Computed values

subsurface B interstitial at the Al-terminated Al3Ta(110) surface, B areal density 1.4 nm⁻², energetically preferred site in the top 2.15 Å of the solid by rev-vdW-DF2 => B z-coordinate relative to the top atoms of the clean slab (positive towards vacuum) -2.44 Å, B–Al nearest-neighbour distance 2.10 Å, B–Ta nearest-neighbour distance 2.12 Å, Bader charge on B -2.62 e